Calculated properties

crystal & system & method & remark & initial-state O 1s binding-energy shift (relative to its element's mean in the defect-free film) [eV] & initial-state O 1s binding-energy shift (relative to the same atom without the defect) [eV] \\
\hline
amorphous InGaZnO4 of low density (5.24 g/cm³) & O atom (neighbours Ga at 1.89 Å (which has 4 O), In at 2.03 Å (4 O), Zn at 2.09 Å (4 O); 2.01 Å from the defect) at an O vacancy (charge 0; the missing O was bonded to 1 In, 2 Ga and 1 Zn; nearest metals Zn at 1.7 Å, Ga at 1.8 Å, Ga at 1.9 Å, In at 2.5 Å and Zn at 3.7 Å) & r²SCAN & not checked against measurements; a learned potential made the glass; with the core hole its sign may differ & -0.05 & 0.76 \\